DFT results

DyPdCd2(130) (space group Cmcm, #63) | DFT (r2SCAN) | electron work function 3.88 eV
Zr3Ge2(221) (space group P4/mbm, #127) | DFT (r2SCAN) | electron work function 3.88 eV
Li12Cd6In(0001) (space group R-3, #148) | DFT (r2SCAN) | electron work function 3.63 eV
TcNi2(015) (space group Immm, #71), spin-paired calculation | DFT (r2SCAN) | electron work function 5.16 eV
BaRu4Sn6(101) (space group I-42m, #121) | RPBE | electron work function 3.27 eV
orthorhombic CaVO3(120) (space group Pnma, #62) | DFT (PBEsol) | electron work function 4.07 eV
Ir2Si(011) (space group Pnma, #62) | DFT (PBEsol) | electron work function 5.02 eV
Nb2AlB6(0001) (space group P6/mmm, #191) | DFT (PBEsol) | electron work function 4.66 eV